CoNi4Cu3 (space group P3m1) | HSE06 | computed energy band gap 0.0 eV
Ga2Te4Se (space group C2/m) | SCAN+rVV10 (remark: doubtful: the cell isn't fully relaxed) | computed energy band gap 0.5 eV
Si2Te2I (space group P-1), two-dimensional (2D) nanosheet, 4 ML | SCAN | ionization potential 5.1 eV
1T-SiTe2 (space group P-3m1), Au substituting for Si, 11.1% Au | rev-vdW-DF2 | density of states within about 0.4 eV of the Fermi energy 0.472 states/eV per atom